Calculated properties

O-doped Σ11 (113)[1-10] symmetric tilt grain boundary in fcc Ag, A = 0.70 nm² per solute
functional: r2SCAN meta-GGA
remark: this method missed its lab check
impurity segregation energy at the preferred site with respect to an interstitial position in bulk Ag (negative = exothermic): -0.47 eV